{"compound": "intermetallic NiRhCuAl", "space_group": "Pmm2, orthorhombic", "method": "RPBE", "remark": "doubtful: it includes the strain energy of another functional's geometry", "Ni2CuAl–Rh2CuAl mixing energy (Pmm2 endmembers as reference) [meV per atom]": 31.55}
{"compound": "intermetallic Ni3RhCu2Al2", "space_group": "Fmm2, orthorhombic", "method": "RPBE", "remark": "doubtful: it includes the strain energy of another functional's geometry", "Ni2CuAl–Rh2CuAl mixing energy (Pmm2 endmembers as reference) [meV per atom]": 18.25}